Compound  Space group  Case  Method  Result  lab value
CdAu2SnS4  C2/m  -  r2SCAN  formation energy -0.40 eV per atom  -
K2LiVO4  P21  -  HSE06  calculated least direct gap 5.70 eV  -
Ba4Al6WO16  I-4m2  (211) slab  r2SCAN  surface energy 1.13 J/m²  -
B2O3  Imm2  temperature: 300  r2SCAN  lattice thermal conductivity in its best direction at 300 K by the Boltzmann equation in r2SCAN 198.72 W/(m K); mean lattice thermal conductivity with one isotope of each element at 300 K by the Boltzmann equation in r2SCAN 145.82 W/(m K); share of the heat-carrying phonons' scattering that is by four-phonon collisions at 300 K by the Boltzmann equation in r2SCAN 1.2 %; free path beyond which half of the heat is carried at 300 K by the Boltzmann equation in r2SCAN 100.7 nm; lattice thermal conductivity along a at 300 K by the Boltzmann equation in r2SCAN 198.72 W/(m K); lattice thermal conductivity along b at 300 K by the Boltzmann equation in r2SCAN 121.83 W/(m K)  B2O3 (amorphous): thermal conductivity 0.58 W/(m K) (300 K)
Ca3Sc2S5  C2/m  -  r²SCAN, from the optical spectrum  plasma energy of the free electrons 3.23 eV  -
Sn2GeTa4O13  P1  temperature: 300  Boltzmann equation in r²SCAN  mean lattice thermal conductivity at 300 K by the Boltzmann equation in r2SCAN 2.30 W/(m K); mean width of the phonons, as a share of their frequency, at 300 K by the Boltzmann equation in r2SCAN 2.87 %; share of the lattice thermal conductivity that is tunnelling between modes at 300 K by the Boltzmann equation in r2SCAN 17.83 %  -
Nb7In  Im-3m  -  r²SCAN+rVV10  density 8.71 g/cm³; cohesive energy 6.27 eV/atom; states at Fermi level 1.053 per eV per atom  -
SrLa2Nb2WO12  P21/c  -  r2SCAN  calculated band gap 4.27 eV  -
Mn2NTe  P4/nmm  -  r2SCAN  largest atomic moment 4.08 μB; magnetisation 0.29 T; size of the spin polarisation at Fermi level 53 %; lead of parallel spins over the best other order -274 meV per magnetic atom  -
Cu3Cd2Zn  P63/mmc  -  r2SCAN  magnetic moment 0.00 μB per atom  -
GdWN3  Pna21  -  r2SCAN  magnetic moment 0.00 μB per atom  -
K4Pd2TeSe2S  Pmm2  -  HSE06  calculated band gap 1.36 eV  -
HBO2  Cc  (150) surface  r2SCAN  surface energy 0.37 J/m²  -
NaLiMo2O2Br2F8  P-1  -  rev-vdW-DF2  volume 16.6 Å³ per atom  -
BeTe  P63mc  (11-20) surface  r2SCAN  surface energy 0.42 J/m²  -
Ca2TiO4  I4/mmm  -  B3LYP, of the electrons alone, at long wavelengths  birefringence 0.007; refractive index 2.072  -
Cd2TeS  P-4m2  -  G0W0@r²SCAN (with r²SCAN's spin-orbit coupling added)  calculated least direct gap by G0W0 with spin-orbit coupling 1.31 eV; calculated excess of the least direct gap over the band gap by G0W0 with spin-orbit coupling 0.00 eV  -
ZrNb7  Im-3m  -  r2SCAN  volume 18.5 Å³ per atom  -
LiSH  P4/nmm  -  HSE06 with spin-orbit coupling where it matters, at 300 K  density-of-states mass of the holes in HSE06 1.74 mₑ  -
GeNb3O3Br8F  P1  -  r2SCAN  formation energy -1.61 eV per atom  -
MgFeScO4  P4122  -  r²SCAN+U  shear modulus 82 GPa; Young's modulus 212 GPa  -
NaDyF4  P1  -  r2SCAN  bulk modulus 87 GPa  -
Y2Zn17  R-3m  (01-11) slab  r2SCAN  surface energy 1.26 J/m²  -
AcGaN2  P212121  (102) slab  r2SCAN  surface energy 1.10 J/m²  -